| formula | space group | method | crystal density [g/cc] | energy relative to competing phases [meV atom⁻¹] | cohesion energy [eV per atom] |
|---|---|---|---|---|---|
| K2Ag2TiS4 | P42/mcm | r2SCAN | 3.42 | -18 | 3.80 |